{"formula": "monoclinic KBaCuH4", "sg": "P21/m", "xc": "r2SCAN+SOC", "Eg (r2SCAN+SOC) [eV]": 2.32}
{"formula": "trigonal CaAgAlF6", "sg": "P-31c", "xc": "r2SCAN+SOC", "Eg (r2SCAN+SOC) [eV]": 3.45}
{"formula": "rhombohedral AgAlSiO4", "sg": "R3c", "xc": "r2SCAN+SOC", "Eg (r2SCAN+SOC) [eV]": 2.90}
{"formula": "MgP2", "sg": "Pna21", "xc": "r2SCAN+SOC", "Eg (r2SCAN+SOC) [eV]": 1.54}